r2SCAN on HSE06 geometries predicts that Tc on Si's site in beta-Si3N4 [P63/m] (charge +2, spin 1/2, about Cs symmetry, nucleus: N with 2 Si at 1.79 Å and 1 Tc at 1.85 Å, 1.85 Å from the atom with the most spin) (remark: in a test radical the isotropic part was over 25% off the all-electron value) has an isotropic ¹⁴N hyperfine coupling a of 10.9 MHz and an axial ¹⁴N hyperfine coupling b (A∥ = a + 2b) of 10.3 MHz.
r2SCAN on HSE06 geometries predicts that yttrium at the aluminum position paired with yttrium at the aluminum position (Y_Al–Y_Al) in wurtzite aluminium nitride [P6_3mc] (charge -1, spin 1/2, about Cs symmetry, nucleus: N with 4 Al at 1.87 to 1.94 Å, 3.64 Å from the atom with the most spin) (remark: in a test radical the isotropic part was over 25% off the all-electron value) has an isotropic ¹⁴N hyperfine coupling a of 23.6 MHz and an axial ¹⁴N hyperfine coupling b (A∥ = a + 2b) of 1.11 MHz.
PBEsol on HSE06 geometries gives fluorine at the oxygen position paired with an oxygen-on-nitrogen antisite defect (F_O–O_N) in sinoite (disilicon dinitride oxide) (charge +1, spin 1/2, about C1 symmetry, nucleus: N with 3 Si at 1.71 to 1.75 Å, 1.71 Å from the atom with the most spin) (remark: this charge is never the stable one) an isotropic ¹⁴N hyperfine coupling a of 20.8 MHz, an axial ¹⁴N hyperfine coupling b (A∥ = a + 2b) of 2.76 MHz, a quadrupole coupling eQVzz/h of ¹⁴N of -2.00 MHz and a net spin on the atom (in its Voronoi cell) of 0.055 electrons.
DD-PBE0 on HSE06 geometries predicts that N on B's site next to N on B's site in h-BN [P63/mmc] (at the measured lattice, charge -1, spin 1/2, about C1 symmetry, nucleus: N with 2 N at 1.42 Å, part of the defect and with the most spin) (remark: a lower, rearranged state exists) has an isotropic ¹⁴N hyperfine coupling a of 50.0 MHz, an axial ¹⁴N hyperfine coupling b (A∥ = a + 2b) of 35.7 MHz, a quadrupole coupling eQVzz/h of ¹⁴N of 5.03 MHz and a net spin on the atom (in its Voronoi cell) of 0.581 electrons.
r2SCAN on HSE06 geometries predicts that calcium at the gallium position paired with cadmium at the gallium position (Ca_Ga–Cd_Ga) in wurtzite gallium(III) nitride [P6_3mc] (charge -1, spin 1/2, about Cs symmetry, nucleus: N with 3 Ga at 1.90 to 1.91 Å and 1 Cd at 2.16 Å, 3.34 Å from the atom with the most spin, mean of 2 alike) (remark: in a test radical the isotropic part was over 25% off the all-electron value) has an isotropic ¹⁴N hyperfine coupling a of 3.40 MHz and an axial ¹⁴N hyperfine coupling b (A∥ = a + 2b) of 2.73 MHz.
PBEsol on HSE06 geometries gives a substitutional arsenic impurity paired with a substitutional nitrogen impurity (As_C–N_C) in cubic diamond (carbon) (charge +1, spin 1/2, about Cs symmetry, nucleus: N with 2 C at 1.44 Å and 1 As at 1.71 Å, part of the defect, 2.05 Å from the atom with the most spin) an isotropic ¹⁴N hyperfine coupling a of 100 MHz, an axial ¹⁴N hyperfine coupling b (A∥ = a + 2b) of 8.84 MHz, a quadrupole coupling eQVzz/h of ¹⁴N of -4.49 MHz and a net spin on the atom (in its Voronoi cell) of 0.169 electrons.